First-principles data

wurtzite GaN, Zn dopant on a Ga site (Zn_Ga); the study of a defect in HSE06 (on r²SCAN's structures); acceptor transition level of the defect above the valence band maximum (HSE06) 0.58 eV; HSE06 energy separation between the deepest defect level and the nearest band edge 0.58 eV